Compound	System	Theory	Remark	Volume per formula unit [Å^3]	Largest absolute difference between a cell angle and 90° [°]
TiO$_{2}$:Y (rutile, 2 Y_Ti + 1 V_O in 8 f.u.)	(110) film commensurately strained to a IrO$_{2}$ substrate, minimum-energy configuration among those examined, Cm symmetry, ideal rutile axes ordered a ≤ b	PBEsol	not checked against measurements; the rutile cell may be better seen as another phase, as it has trigonal-prismatic sites; the rutile cell is partly reconstructed; for one orientation of the dopants	34.07	10.8